{"formula": "4H-SiC", "sg": "P63mc", "case": "Pt on C's site, 4H polytype, quasi-cubic (k) C site, neutral, 1e20 defects/cm³", "xc": "PBEsol (partly with r²SCAN force constants) + T-matrix and Boltzmann transport", "remark": "the same calculation in r2SCAN missed its lab check; from a small supercell, whose images affect the defect strongly", "average mass-only phonon-defect scattering rate at 2 THz [ns⁻¹]": 6.2, "average mass-only phonon-defect scattering rate at 3 THz [ns⁻¹]": 99, "average mass-only phonon-defect scattering rate at 4 THz [ns⁻¹]": 820, "average mass-only phonon-defect scattering rate at 6 THz [ns⁻¹]": 110, "average mass-only phonon-defect scattering rate at 8 THz [ns⁻¹]": 59, "average mass-only phonon-defect scattering rate at 12 THz [ns⁻¹]": 87}